{"formula": "LaAg3", "sg": "Cmcm", "xc": "DFT-r2SCAN", "hyperbolic bandwidth [eV]": 0.00, "mean interband ε″ (800–2500 nm)": 38}
{"formula": "hexagonal Zr2Sb", "sg": "P-62m, #189", "xc": "DFT-r2SCAN", "hyperbolic bandwidth [eV]": 0.00, "mean interband ε″ (800–2500 nm)": 37}
{"formula": "orthorhombic LaAg3Ga2", "sg": "Cmmm, #65", "xc": "DFT-r2SCAN", "hyperbolic bandwidth [eV]": 0.00, "mean interband ε″ (800–2500 nm)": 29}
{"formula": "orthorhombic La2Pd2Cu", "sg": "Immm, #71", "xc": "DFT-r2SCAN", "hyperbolic bandwidth [eV]": 0.00, "mean interband ε″ (800–2500 nm)": 32}